According to r²SCAN, the In 3d XPS peak of silver indium sulfide (R-3m) (reference: indium, in space group 139) has a binding energy with respect to the top of the valence band of 444.02 eV, a core-level binding energy shift of 0.12 eV, an initial-state contribution to the binding energy shift of -0.58 eV and a core-level shift due to final-state effects of 0.70 eV.
According to HSE06, the Ta 4f7/2 XPS peak of weberite-type La3TaO7 has a binding energy with respect to the top of the valence band of 22.74 eV.
At the r²SCAN level, the O 1s XPS peak of barium magnesium disilicate (P-42_1m) (reference: IrO2, in space group 136) shows a binding energy with respect to the top of the valence band of 528.43 eV, a core-level binding energy shift of -1.57 eV, an initial-state contribution to the binding energy shift of -4.18 eV and a core-level shift due to final-state effects of 2.61 eV.
At the r²SCAN level, the Te 3d XPS peak of Sb2TeSe2 (R3m) (reference: NiTe2, in space group 164) shows a binding energy with respect to the top of the valence band of 572.48 eV, a core-level binding energy shift of -0.14 eV, an initial-state contribution to the binding energy shift of -0.45 eV and a core-level shift due to final-state effects of 0.31 eV.
At the r²SCAN+U level, the Sr 3d5/2 XPS peak of K2NiF4-type Sr2VO4 shows a binding energy with respect to the top of the valence band of 133.14 eV.
According to r²SCAN, the Ag 3d core level of BaAgTeF (P4/nmm) (reference: silver, in space group 225) has a binding energy with respect to the top of the valence band of 368.18 eV, a core-level binding energy shift of -0.12 eV, an initial-state contribution to the binding energy shift of -0.97 eV and a core-level shift due to final-state effects of 0.85 eV.
According to r²SCAN, the Sn 3d XPS peak of kesterite-type CZTSe (reference: white tin, in space group 141) has a binding energy with respect to the top of the valence band of 486.06 eV, a core-level binding energy shift of 1.16 eV, an initial-state contribution to the binding energy shift of 0.81 eV and a core-level shift due to final-state effects of 0.35 eV.
According to r²SCAN, the K 2p core level of KInO (C2/m) (reference: potassium, in space group 229) has a binding energy with respect to the top of the valence band of 293.58 eV, a core-level binding energy shift of -1.02 eV, an initial-state contribution to the binding energy shift of -1.62 eV and a core-level shift due to final-state effects of 0.60 eV.
At the r²SCAN level, the Mg 2p XPS peak of MgIn2GeN4 (I-42m) (reference: magnesium, in space group 194) shows a binding energy with respect to the top of the valence band of 48.19 eV, a core-level binding energy shift of -1.31 eV, an initial-state contribution to the binding energy shift of -2.86 eV and a core-level shift due to final-state effects of 1.55 eV.
At the r²SCAN level, the In 3d XPS peak of gamma-indium monoselenide (R3m) (reference: indium, in space group 139) shows a binding energy with respect to the top of the valence band of 444.43 eV, a core-level binding energy shift of 0.53 eV, an initial-state contribution to the binding energy shift of -0.23 eV and a core-level shift due to final-state effects of 0.76 eV.
According to HSE06, the Ca 2p3/2 XPS peak of Ca5Ge3O11 (P-1) has a binding energy with respect to the top of the valence band of 342.87 eV.
According to HSE06, the Ga 2p3/2 core level of AgCd2GaS4 (Pmn21) has a binding energy with respect to the top of the valence band of 1113.46 eV.
At the HSE06 level, the Mg 2p3/2 core level of wolframite-type MgMoO4 (P2/c) shows a binding energy with respect to the top of the valence band of 46.83 eV.
At the r²SCAN level, the Ga 2p XPS peak of beta-gallium(II) sulfide (P6_3/mmc) (reference: gallium, in space group 64) shows a binding energy with respect to the top of the valence band of 1117.09 eV, a core-level binding energy shift of 0.69 eV, an initial-state contribution to the binding energy shift of -0.34 eV and a core-level shift due to final-state effects of 1.04 eV.
According to r²SCAN, the N 1s XPS peak of Ga3BN4 (Cm) (reference: TiN, in space group 225) has a binding energy with respect to the top of the valence band of 396.09 eV, a core-level binding energy shift of -1.08 eV, an initial-state contribution to the binding energy shift of -2.11 eV and a core-level shift due to final-state effects of 1.03 eV.
According to HSE06, the Ga 2p3/2 core level of Ga3AlN4 (Cm) has a binding energy with respect to the top of the valence band of 1112.26 eV.